[RPBE//r2SCAN+rVV10] Cl-terminated Si(100)-(2×1), one Cl per dimer atom, etch step (*Ge)2SiCl2 + Cl2(g) → (*Ge)SiCl3 + *GeCl (Cl2 breaking the Si-Ge back bond; once the site has reacted with 1 Cl2; Ge in place of three of the site's Si neighbours), 1.18 nm² cell (remark: not checked against measurements; includes the strain of a crowded layer): adsorption energy before reaction (negative if bound) = 0.17 eV, reaction energy (from the separated reactants to the product) = -1.30 eV
[HSE06-D3(BJ)//r2SCAN+rVV10] α-cristobalite SiO2(101) with single silanols (one OH per surface Si) at 4.9 per nm², reaction O-H* + SiH(NMe2)3 → O-Si(NMe2)3* + H2 (first ligand exchange), 1.63 nm² cell (remark: not checked against measurements): adsorption energy before reaction (negative if bound) = -1.01 eV, reaction energy (from the separated reactants to the separated products) = -1.82 eV, reaction energy (from the separated reactants to the adsorbed products, before desorption) = -1.89 eV, desorption energy of the gaseous product = 0.07 eV